According to r²SCAN, Bi substituting for Te (site 3 of 4) in HfSnTe4 (space group P3m1, No. 156) (site fraction 1/16) (remark: doubtful: it includes the strain energy of another functional's geometry) has a ΔE_sub of 1.95 eV.
According to r²SCAN, Te substituting for Cl (site 1 of 2) in Zr6NiCl15 (space group Im-3m, No. 229) (site fraction 1/30) has a ΔE_sub of 1.98 eV.
At the r2SCAN+SOC level, Li substituting for Pd (site 3 of 4) in TiPd9Al2 (space group P4/mmm, No. 123) (site fraction 1/36) (remark: doubtful: it includes the strain energy of another functional's geometry) shows a ΔE_sub of -0.48 eV.
At the LDA level, Ca substituting for Sn in Cd2SnO4 (space group Pbam) (1 in 4) (remark: doubtful: it includes the strain energy of another functional's geometry) shows a ΔE_sub of 1.37 eV.
At the PET-OMAD-S (machine-learned potential) level, Au substituting for Pt in VPtAl2 (space group P4/mmm) (1 in 8) shows a ΔE_sub of 0.97 eV.
According to HSE06, Sn substituting for Cu in chalcopyrite CuAlS2 (space group I-42d) (1 in 10) (remark: doubtful: it includes the strain energy of another functional's geometry) has a ΔE_sub of 3.68 eV.
According to HSE06, Sn substituting for Ti in Ti3Ag3S8 (space group R-3m, No. 166) (site fraction 1/6) has a ΔE_sub of 3.03 eV.
According to PET-OMat-S (machine-learned potential), Sn substituting for Bi in CuAu-type LiBi (site fraction 1/16) has a ΔE_sub of 0.06 eV.
At the GGA-PBEsol level, Sn substituting for Ga in CoGaB2O6 (space group R-3, No. 148) (site fraction 1/4) (remark: doubtful: the cells may be in different spin or electronic states, so their differences needn't come from the stated change) shows a ΔE_sub of 2.93 eV.
According to r²SCAN, Ga substituting for Pd (site 2 of 2) in Pd2P2O7 (space group C2/c, No. 15) (site fraction 1/8) has a ΔE_sub of -2.51 eV.
At the PET-MAD-S 1.6 (machine-learned potential) level, La substituting for Hf (site 1 of 2) in Hf4TaSe10 (space group P-1, No. 2) (site fraction 1/8) (remark: doubtful: it includes the strain energy of another functional's geometry) shows a ΔE_sub of -0.21 eV.
At the rMS-RPBEl level, Ge substituting for Ti in cubic TiS2 (site fraction 1/16) (remark: doubtful: it includes the strain energy of another functional's geometry) shows a ΔE_sub of 3.83 eV.
At the optB88-vdW level, As substituting for Si in TiRuSi (space group Pnma, No. 62) (site fraction 1/8) (remark: doubtful: it includes the strain energy of another functional's geometry) shows a ΔE_sub of 0.14 eV.
At the GGA-PBEsol level, Zn substituting for Cu in TiCoCuAl (space group F-43m, No. 216) (site fraction 1/8) shows a ΔE_sub of 0.10 eV.
According to PET-OMat-S (machine-learned potential), Fe substituting for Co in Ti2MnRh2CoAl2 (space group P-4m2, No. 115) (site fraction 1/4) has a ΔE_sub of 0.32 eV.
According to LDA, Hf substituting for Co in gamma′-TaCo3 (site fraction 1/24) (remark: doubtful: it includes the strain energy of another functional's geometry) has a ΔE_sub of 1.38 eV.